First-principles data

Q: What does r²SCAN ΔSCF on r²SCAN+rVV10 geometries give for a Xe atom (no bond to the surface) of reacted XeF2 (split into Xe (with no bond to the surface) and 2 × F (on Co)) on pristine Co(0001) (θ = 1.19 nm⁻²) (remark: not checked against measurements; other products may be lower)?
A: The ΔEB(Xe 3d5/2) relative to Xe bound to 2 F in XeF2(g), with the adsorbate-free work function φ added to the Fermi-referenced EB is -4.63 eV, the initial-state Xe 3d5/2 binding energy shift (vs. Xe bound to 2 F in gaseous XeF2, work function of the adsorbate-free surface added) is -2.57 eV and the core-hole relaxation component of the xenon 3d5/2 binding energy shift relative to Xe bonded to 2 F in an isolated XeF2 molecule, vacuum-aligned by adding the work function of the adsorbate-free slab is -2.06 eV.

Task: estimate the r²SCAN+rVV10 result for the band of the umbrella of CH3 bonded to Si (one mode per cell) at the reacting site after the step O-H* + SiMe2(NMe2)2 → O-SiMe(NMe2)2* + CH4 on SiO2(101) (α-cristobalite, 4.9 single silanols/nm²) (1.6 nm² supercell) (remark: such values missed their lab check in r2SCAN+rVV10; the product may have lower forms).
Answer: harmonic vibrational frequency 1279 cm-1 and harmonic vibrational frequency upon H-to-D isotopic substitution 1016 cm-1

Q: What does r²SCAN+rVV10 give for an antiparallel bilayer of SnSe2 with its upper layer shifted 1/6 of the cell's long diagonal from AbC CbA stacking (under a vertical pressure of 8 GPa, sites lettered from the bottom, anions in capitals, AbC AcB is at 1/3) (remark: not checked against measurements)?
A: The stacking energy (enthalpy) referenced to AbC AcB is 309.77 meV per unit cell, the interlayer spacing d (between the facing atomic planes) is 2.740 Å and the dipole potential step (upper vacuum relative to lower vacuum) is 67.1 mV.

Q: What does harmonic transition-state theory on rev-vdW-DF2 give for the reaction CH3NC(CH2)NCH3* → CH3NCCH2* + CH3N* on Si-terminated IrSi(011) (axes b < a < c) (remark: this method missed its lab check on barriers)?
A: The base-10 logarithm of the forward reaction rate constant in s⁻¹ at 200 °C is 2.2, the base-10 logarithm of the forward reaction rate constant in s⁻¹ at 300 °C is 4.2, the base-10 logarithm of the forward reaction rate constant in s⁻¹ at 400 °C is 5.5 and the log10 of the site-normalized backward rate constant in s⁻¹ at unit coverages, 300 °C is 5.5.

Q: What does HSE06 + Boltzmann transport with a constant mean free path give for HfRuSi (P-62m) (r2SCAN structure) (remark: the same calculation in r2SCAN missed its lab check; so anisotropic that a polycrystal's value can lie far from the mean)?
A: The apparent carrier concentration from the magnitude of the mean Hall coefficient at 295 K is 1.01 ×10²² cm⁻³ and the μH(295 K) per nm of mean free path is 3.87 cm² V⁻¹ s⁻¹.

Task: estimate the r²SCAN-D4//ωB97X-D3(BJ) result for the gas-phase dissociative ionization e⁻ + Hf(OMe)3 → Hf(OMe)2 + OCH3⁺ (rearranged) + 2 e⁻ (remark: not checked against measurements).
Answer: 0 K thermochemical threshold energy 12.63 eV

Task: estimate the r²SCAN with HSE06 band edges result for Sn substituting for As (Sn_{As}) in cubic BAs (F-43m) (at the chemical-potential limit giving the lowest formation energy, Δμ(Sn) = -0.16 eV, Δμ(As) = 0 eV (elemental references)) (remark: not checked against measurements).
Answer: ΔEf(q = 0) with the Fermi energy at the VBM 2.88 eV, ΔEf(q = -1) with the Fermi energy at the VBM 3.12 eV and defect formation enthalpy with the Fermi energy at midgap 2.21 eV

Q: What does RPBE//rev-vdW-DF2 give for the reaction cyclo[CH2CH2CH2CHCH]* → cyclo[CH2CH2CHCHCH]* + H* on Ru/Si-terminated CsCl-type RuSi(110) (remark: not checked against measurements)?
A: The ΔE of reaction with adsorbates at infinite separation is 0.58 eV.

Q: What does r²SCAN on HSE06 geometries give for As substituting for Al (As_{Al}) in alpha-Al2O3 (charge -1, spin 1/2, about C3 symmetry, nucleus: Al with 6 O at 1.85 to 1.99 Å, 4.63 Å from the atom with the most spin, mean of 3 alike) (remark: the isotropic part lacks core polarization)?
A: The ²⁷Al isotropic hyperfine coupling constant is 3.40 MHz and the axial part b of the aluminum-27 hyperfine interaction (A∥ = A_iso + 2b) is 0.42 MHz.

Q: What does r²SCAN+rVV10 give for the band of the O-H stretch of OH bonded to Ge (4 modes per cell) at the reacting site before the step O-H* + SiMe3(NMe2) → O-SiMe3* + HNMe2 on Ge(100)-(2×1):H,OH (one of each per dimer, OH at the same end of every dimer in a row) (1.3 nm² supercell)?
A: The harmonic vibrational frequency (intensity-weighted average) is 3758 cm-1, the anharmonic frequency (Morse estimate) is 3570 cm-1 and the harmonic vibrational frequency upon H-to-D isotopic substitution is 2736 cm-1.

Task: estimate the HSE06 hybrid DFT result for a Si–Si defect pair (Si_{Hf}–Si_{Hf}) in o-HfO2 (Pca21) (global-minimum configuration found for each charge state) (remark: not checked against measurements).
Answer: relaxation volume ΔV_rel of the 0 charge state -8.3 Å3, slope of the defect formation energy versus biaxial strain in the (001) plane (tensile positive) for charge state 0 -16 meV/% and formation energy change per unit tensile strain under [100] uniaxial stress, defect charge 0 -130 meV/%

Task: estimate the CCSD(T)//PBE0-D3(BJ) result for the gas-phase reaction S(NEtMe)2 → S(NEtMe) + NEtMe (remark: not checked against measurements).
Answer: bond dissociation enthalpy (BDE) at 298 K 202.1 kJ mol⁻¹